Computed values

crystal & space group & case & method & remark & result \\
\hline
diamond-cubic Ge & Fd-3m & Ir on Ge's site, in its lowest form at each charge & DFT-r2SCAN & - & relaxation volume at charge +1, Fermi level at the top of the valence band -2.6 Å³; trace of the relaxation volume tensor for q = +1, EF at the CBM 4.8 Å³; strain derivative of the defect formation energy, dE_f/dε, for biaxial tension in the (001) plane, q = +1, EF at the VBM 15 meV/%; strain sensitivity of the charged-state formation energy at the VBM, q = +1, uniaxial tensile stress along [110], signed per unit tensile strain 8 meV/% \\
cyclo[CH2CH2CH2CH2CH2]* on Al/Cu-terminated η2 CuAl (001) (cell axes b < c < a) & - & - & r2SCAN+rVV10//rev-vdW-DF2 & the same calculation in rev-vdW-DF2 missed its lab check on binding energies & harmonic Gibbs free energy of adsorption at 10 Pa and 200 °C 0.70 eV; harmonic Gibbs free energy of adsorption at 10 Pa and 300 °C 0.92 eV; harmonic Gibbs free energy of adsorption at 10 Pa and 400 °C 1.14 eV \\
amorphous indium zinc oxide with an atomic In:Zn ratio of 1:3 & - & O atom (bonded to 1 In and 3 Zn at 1.92 to 2.43 Å), pristine structure from quench run 6 & r2SCAN with semicore states & such values missed their lab check; a learned potential made the glass & nuclear quadrupole coupling constant C_Q of ¹⁷O 3.31 MHz \\
Ti diffusion along the coincidence interface of Cu(111) with two sheets of graphene & - & graphene strained by -1.5% and -1.5% to fit a 12:13 surface-cell match at 16.1° rotation & rev-vdW-DF2 & the same calculation in r2SCAN missed its lab check; an idealized interface & segregation energy relative to the most stable site in bulk Cu (negative = favourable) 0.07 eV \\
missing O atom near the interface of a SiO2 film on Ge(001) & - & 2.8 Å deep in the a-SiO2 layer measured from interface 2, bonded to 2 Si & DFT-r2SCAN & one site in one model; one charge is only metastable; the same calculation in HSE06 missed its lab check & defect level (+1/0) above EV of germanium -1.93 eV \\
MoSi2 & I4/mmm & interstitial Mo & r2SCAN + transition-state theory with r2SCAN vibrations & this method missed its lab check on diffusion in compounds; its lowest form is Mo on Si's site plus Si interstitial; a lower path may exist & log10 D_defect (cm²/s) at 300 °C, in-plane (⊥ c) -12.7 \\
(111) BaF2 & - & reaction Ba(HCOO)* + F* → Ba vacancy + BaF(HCOO)(g) at a top Ba atom (originally bonded to 7 F), 1.48 nm² slab cell & rev-vdW-DF2//r2SCAN+rVV10 & not checked against measurements & etch product desorption energy 5.03 eV \\
InGaZnO4 & P2/m & Li_Zn–Mg_Zn complex, Ga and Zn ordered in rows, charge 0, spin 1/2, about C1 symmetry, nucleus: Zn with 4 O at 1.97 to 2.03 Å, 2.03 Å from the atom with the most spin & r2SCAN on HSE06 geometries & the isotropic part lacks core polarization & isotropic hyperfine coupling constant of ⁶⁷Zn -14.7 MHz; ⁶⁷Zn anisotropic hyperfine constant b (A∥ = a + 2b) -1.24 MHz \\